{"compound": "Bi2S5", "space_group": "C2", "method": "r2SCAN+D4", "calculated E_gap [eV]": 0.88}
{"compound": "ordered Ga2Te1.5Se1.5", "space_group": "P1", "method": "r2SCAN+rVV10", "calculated E_gap [eV]": 1.56}
{"compound": "K2TlBi", "space_group": "Fm-3m", "method": "HSE", "remark": "without spin-orbit coupling", "calculated E_gap [eV]": 0.79}
{"compound": "ordered Sn0.5Si0.5O2", "space_group": "I41/amd", "method": "DD-r2SCANH with spin-orbit coupling", "calculated E_gap [eV]": 5.77}